{"formula": "yttrium manganese carbide Y10Mn13C18", "sg": "I-43m", "xc": "r2SCAN", "Y 4d PDOS at E_F (states/eV/Y atom)": 0.070, "Mn 3d PDOS at E_F (states/eV/Mn atom)": 0.18, "C 2p PDOS at E_F (states/eV/C atom)": 0.043}
{"formula": "intermetallic La12Ni6In", "sg": "Im-3", "xc": "r2SCAN", "number of electrons outside the atoms per formula unit": 0.51}
{"formula": "TiAg2SiO5", "sg": "P4/nmm", "xc": "r2SCAN + spin-orbit coupling", "SOC-induced valence-band spin splitting [meV]": 0.00, "spin-splitting coefficient α_VB [eV Å]": 0.00, "conduction band spin-splitting energy [meV]": 0.00, "linear spin-splitting coefficient of the conduction band [eV Å]": 0.00}
{"formula": "Ta2NbMo8", "sg": "C2/m", "xc": "r2SCAN", "remark": "metallic, and in good metals electrons carry most of the heat", "Pugh's ductility index (B/G)": 2.31, "longitudinal sound velocity [km s⁻¹]": 5.91, "shear wave velocity [km s⁻¹]": 3.10, "mean sound velocity v_m [km s⁻¹]": 3.46, "Debye temperature [K]": 407, "κ_min [W m-1 K-1]": 1.1}
{"formula": "CaZrSb2", "sg": "R3m", "case": "121Sb Mössbauer spectrum", "xc": "r2SCAN+rVV10", "average Mössbauer isomer shift (IS) referenced to InSb [mm/s]": 1.06}
{"formula": "YRhGa4", "sg": "Pmma", "xc": "r2SCAN", "real relative permittivity (n² − k²) at 633 nm": 4.9, "imaginary permittivity ε″ at 633 nm": 34}
{"formula": "intermetallic TiPdAuZn", "sg": "F-43m", "xc": "r2SCAN", "computed E_gap with SO coupling [eV]": 0.00}
{"formula": "intermetallic Ti4Fe3Ni", "sg": "Pmmm", "xc": "r2SCAN", "plasma frequency ω_p [eV]": 4.51, "v_F,rms [×10⁵ m/s]": 4.42, "ρλ [×10⁻¹⁶ Ω m²]": 11.2, "minimum unscreened plasma frequency [eV]": 4.16, "max. plasma freq. [eV]": 4.77, "ρλ along the most favorable axis [×10⁻¹⁶ Ω m²]": 9.72}
{"formula": "intermetallic Sc2TiNi2", "sg": "Immm", "xc": "r2SCAN", "absorption cross section per unit volume of a small sphere in water from 400 to 700 nm [μm²/μm³]": 17, "absorption cross section per unit volume of a small sphere in water from 700 to 1350 nm [μm²/μm³]": 4.8}
{"formula": "Cu2O", "sg": "Fd-3m", "xc": "r2SCAN shifted to the HSE06 gap", "α at 589 nm (direct transitions only) [per μm]": 0.00, "ideal solar cell efficiency η (thickness L = 0.5 μm, direct absorption) [%]": 1.3}
{"formula": "radium tantalum fluoride RaTaF7", "sg": "P21/m", "xc": "r2SCAN", "computed band-gap energy [eV]": 6.42}
{"formula": "tin sesquioxide", "sg": "C2/m", "xc": "r2SCAN+rVV10", "effective mass of electrons at an angle of 13° to the normal of the (100) plane [m_e]": 0.31, "electron effective mass along b [m_e]": 0.39, "electron effective mass along a direction 13° from [001] [m_e]": 0.45}